* NaOH (P21): HSE calculated E_g (direct) 5.78 eV
* zavaritskite (BiOF): HSE calculated E_g (direct) 4.55 eV [measured: band gap = 3.6 eV (approximate value)]
* Ba4O3I2 (C222): HSE calculated E_g (direct) 3.20 eV
* ZnBiO2Cl (P4mm): HSE calculated E_g (direct) 4.16 eV